Computed values

Task: estimate the r²SCAN result for monoclinic BiRhP (P21/c).
Answer: plasma energy ħω_p 0.67 eV, square root of the mean-square Fermi velocity 2.80 ×10⁵ m/s, resistivity–mean free path product (ρλ) 330 ×10⁻¹⁶ Ω m², minimum plasma frequency 0.60 eV, plasma frequency along the direction where it is highest 0.75 eV and product of resistivity and electron mean free path along the most favourable axis 278 ×10⁻¹⁶ Ω m²

Q: What does r²SCAN give for cubic SnCuIrRh (F-43m)?
A: The plasma energy ħω_p is 5.43 eV, the square root of the mean-square Fermi velocity is 6.92 ×10⁵ m/s and the resistivity–mean free path product (ρλ) is 12.6 ×10⁻¹⁶ Ω m².

Q: What does r²SCAN give for monoclinic GaNi4Ti (C2/m)?
A: The plasma energy ħω_p is 3.79 eV, the square root of the mean-square Fermi velocity is 3.51 ×10⁵ m/s, the resistivity–mean free path product (ρλ) is 12.5 ×10⁻¹⁶ Ω m², the minimum plasma frequency is 3.38 eV, the plasma frequency along the direction where it is highest is 4.16 eV and the product of resistivity and electron mean free path along the most favourable axis is 10.4 ×10⁻¹⁶ Ω m².

Task: estimate the r2SCAN+rVV10 result for orthorhombic Bi8Au2Rh3 (Cmmm).
Answer: plasma energy ħω_p 4.03 eV, square root of the mean-square Fermi velocity 5.36 ×10⁵ m/s, resistivity–mean free path product (ρλ) 18.0 ×10⁻¹⁶ Ω m², minimum plasma frequency 3.73 eV, plasma frequency along the direction where it is highest 4.26 eV and product of resistivity and electron mean free path along the most favourable axis 17.3 ×10⁻¹⁶ Ω m²

Task: estimate the r2SCAN+U+rVV10 result for trigonal V2InCl6 (P-31m).
Answer: plasma energy ħω_p 0.58 eV, square root of the mean-square Fermi velocity 2.81 ×10⁵ m/s, resistivity–mean free path product (ρλ) 439 ×10⁻¹⁶ Ω m², minimum plasma frequency 0.53 eV, plasma frequency along the direction where it is highest 0.60 eV and product of resistivity and electron mean free path along the most favourable axis 426 ×10⁻¹⁶ Ω m²

Q: What does r²SCAN give for Mg3ZnAl3Ge2 (P-62m)?
A: The plasma energy ħω_p is 4.27 eV, the square root of the mean-square Fermi velocity is 7.19 ×10⁵ m/s, the resistivity–mean free path product (ρλ) is 20.9 ×10⁻¹⁶ Ω m², the minimum plasma frequency is 4.24 eV, the plasma frequency along the direction where it is highest is 4.32 eV and the product of resistivity and electron mean free path along the most favourable axis is 20.3 ×10⁻¹⁶ Ω m².

Task: estimate the r²SCAN result for orthorhombic Pu2NiRbS4 (Cmcm).
Answer: plasma energy ħω_p 1.10 eV, square root of the mean-square Fermi velocity 1.84 ×10⁵ m/s, resistivity–mean free path product (ρλ) 77.3 ×10⁻¹⁶ Ω m², minimum plasma frequency 0.61 eV, plasma frequency along the direction where it is highest 1.39 eV and product of resistivity and electron mean free path along the most favourable axis 48.0 ×10⁻¹⁶ Ω m²

Q: What does r²SCAN give for tetragonal MgY2GeC (P4/mmm)?
A: The plasma energy ħω_p is 1.81 eV, the square root of the mean-square Fermi velocity is 5.60 ×10⁵ m/s, the resistivity–mean free path product (ρλ) is 86.2 ×10⁻¹⁶ Ω m², the minimum plasma frequency is 1.73 eV, the plasma frequency along the direction where it is highest is 1.97 eV and the product of resistivity and electron mean free path along the most favourable axis is 71.6 ×10⁻¹⁶ Ω m².

Task: estimate the r²SCAN result for orthorhombic Cu4YLa (Immm).
Answer: plasma energy ħω_p 4.41 eV, square root of the mean-square Fermi velocity 5.09 ×10⁵ m/s, resistivity–mean free path product (ρλ) 13.9 ×10⁻¹⁶ Ω m², minimum plasma frequency 3.26 eV, plasma frequency along the direction where it is highest 5.07 eV and product of resistivity and electron mean free path along the most favourable axis 11.2 ×10⁻¹⁶ Ω m²

Q: What does r2SCAN+U give for cubic ReNiBa2O6 (Fm-3m)?
A: The plasma energy ħω_p is 1.21 eV, the square root of the mean-square Fermi velocity is 1.32 ×10⁵ m/s, the resistivity–mean free path product (ρλ) is 52.5 ×10⁻¹⁶ Ω m² and the current spin polarisation P is 100 %.

Q: What does r²SCAN give for monoclinic BiGa4Ag (C2/m)?
A: The plasma energy ħω_p is 4.75 eV, the square root of the mean-square Fermi velocity is 7.97 ×10⁵ m/s, the resistivity–mean free path product (ρλ) is 18.7 ×10⁻¹⁶ Ω m², the minimum plasma frequency is 3.96 eV, the plasma frequency along the direction where it is highest is 5.76 eV and the product of resistivity and electron mean free path along the most favourable axis is 13.1 ×10⁻¹⁶ Ω m².

Task: estimate the r²SCAN result for NiPS (Pca21).
Answer: plasma energy ħω_p 1.40 eV, square root of the mean-square Fermi velocity 1.93 ×10⁵ m/s, resistivity–mean free path product (ρλ) 54.1 ×10⁻¹⁶ Ω m², minimum plasma frequency 1.35 eV, plasma frequency along the direction where it is highest 1.49 eV and product of resistivity and electron mean free path along the most favourable axis 50.7 ×10⁻¹⁶ Ω m²

Task: estimate the r²SCAN result for tetragonal ZnIr6Ru (P4/mmm).
Answer: plasma energy ħω_p 5.63 eV, square root of the mean-square Fermi velocity 4.82 ×10⁵ m/s, resistivity–mean free path product (ρλ) 8.29 ×10⁻¹⁶ Ω m², minimum plasma frequency 4.35 eV, plasma frequency along the direction where it is highest 6.16 eV and product of resistivity and electron mean free path along the most favourable axis 6.88 ×10⁻¹⁶ Ω m²

Task: estimate the r²SCAN result for rhombohedral PdNi (R-3m).
Answer: plasma energy ħω_p 6.32 eV, square root of the mean-square Fermi velocity 6.46 ×10⁵ m/s, resistivity–mean free path product (ρλ) 9.52 ×10⁻¹⁶ Ω m², minimum plasma frequency 5.38 eV, plasma frequency along the direction where it is highest 6.74 eV and product of resistivity and electron mean free path along the most favourable axis 8.36 ×10⁻¹⁶ Ω m²

Task: estimate the r²SCAN result for tetragonal AuRh5Mg2B2 (P4/mbm).
Answer: plasma energy ħω_p 4.38 eV, square root of the mean-square Fermi velocity 4.97 ×10⁵ m/s, resistivity–mean free path product (ρλ) 13.7 ×10⁻¹⁶ Ω m², minimum plasma frequency 2.26 eV, plasma frequency along the direction where it is highest 6.88 eV and product of resistivity and electron mean free path along the most favourable axis 5.91 ×10⁻¹⁶ Ω m²

Q: What does r²SCAN give for trigonal Co4MoTa (P-3m1)?
A: The plasma energy ħω_p is 2.50 eV, the square root of the mean-square Fermi velocity is 1.82 ×10⁵ m/s, the resistivity–mean free path product (ρλ) is 16.3 ×10⁻¹⁶ Ω m², the minimum plasma frequency is 2.48 eV, the plasma frequency along the direction where it is highest is 2.50 eV and the product of resistivity and electron mean free path along the most favourable axis is 16.1 ×10⁻¹⁶ Ω m².

Q: What does r²SCAN give for orthorhombic AlCu (Pnma)?
A: The plasma energy ħω_p is 6.74 eV, the square root of the mean-square Fermi velocity is 10.7 ×10⁵ m/s, the resistivity–mean free path product (ρλ) is 12.1 ×10⁻¹⁶ Ω m², the minimum plasma frequency is 6.53 eV, the plasma frequency along the direction where it is highest is 7.04 eV and the product of resistivity and electron mean free path along the most favourable axis is 10.9 ×10⁻¹⁶ Ω m².

Q: What does r²SCAN give for monoclinic Y6C2O2N (C2/m)?
A: The plasma energy ħω_p is 2.76 eV, the square root of the mean-square Fermi velocity is 4.80 ×10⁵ m/s, the resistivity–mean free path product (ρλ) is 32.2 ×10⁻¹⁶ Ω m², the minimum plasma frequency is 2.54 eV, the plasma frequency along the direction where it is highest is 2.98 eV and the product of resistivity and electron mean free path along the most favourable axis is 27.5 ×10⁻¹⁶ Ω m².

Q: What does r²SCAN give for tetragonal Al5Ga2La2 (P4/mmm)?
A: The plasma energy ħω_p is 3.90 eV, the square root of the mean-square Fermi velocity is 6.95 ×10⁵ m/s, the resistivity–mean free path product (ρλ) is 24.4 ×10⁻¹⁶ Ω m², the minimum plasma frequency is 3.28 eV, the plasma frequency along the direction where it is highest is 4.17 eV and the product of resistivity and electron mean free path along the most favourable axis is 22.0 ×10⁻¹⁶ Ω m².

Q: What does r²SCAN give for La2Rh3PdSi4 (P-4m2)?
A: The plasma energy ħω_p is 3.89 eV, the square root of the mean-square Fermi velocity is 3.74 ×10⁵ m/s, the resistivity–mean free path product (ρλ) is 13.2 ×10⁻¹⁶ Ω m², the minimum plasma frequency is 2.39 eV, the plasma frequency along the direction where it is highest is 4.46 eV and the product of resistivity and electron mean free path along the most favourable axis is 10.2 ×10⁻¹⁶ Ω m².

Q: What does r²SCAN give for triclinic Cu2Te2Se (P-1)?
A: The plasma energy ħω_p is 2.01 eV, the square root of the mean-square Fermi velocity is 4.10 ×10⁵ m/s, the resistivity–mean free path product (ρλ) is 56.2 ×10⁻¹⁶ Ω m², the minimum plasma frequency is 0.97 eV, the plasma frequency along the direction where it is highest is 3.00 eV and the product of resistivity and electron mean free path along the most favourable axis is 29.4 ×10⁻¹⁶ Ω m².

Task: estimate the r²SCAN result for rhombohedral Cu2ScLa (R-3m).
Answer: plasma energy ħω_p 2.56 eV, square root of the mean-square Fermi velocity 3.05 ×10⁵ m/s, resistivity–mean free path product (ρλ) 24.9 ×10⁻¹⁶ Ω m², minimum plasma frequency 2.54 eV, plasma frequency along the direction where it is highest 2.59 eV and product of resistivity and electron mean free path along the most favourable axis 22.2 ×10⁻¹⁶ Ω m²

Q: What does r²SCAN give for hexagonal Zn15Nb (P-6m2)?
A: The plasma energy ħω_p is 4.64 eV, the square root of the mean-square Fermi velocity is 5.36 ×10⁵ m/s, the resistivity–mean free path product (ρλ) is 14.2 ×10⁻¹⁶ Ω m², the minimum plasma frequency is 3.61 eV, the plasma frequency along the direction where it is highest is 5.08 eV and the product of resistivity and electron mean free path along the most favourable axis is 12.3 ×10⁻¹⁶ Ω m².

Task: estimate the r²SCAN result for tetragonal Rh2FeSc (P4/mmm).
Answer: plasma energy ħω_p 2.97 eV, square root of the mean-square Fermi velocity 3.65 ×10⁵ m/s, resistivity–mean free path product (ρλ) 23.2 ×10⁻¹⁶ Ω m², minimum plasma frequency 2.93 eV, plasma frequency along the direction where it is highest 3.04 eV and product of resistivity and electron mean free path along the most favourable axis 19.7 ×10⁻¹⁶ Ω m²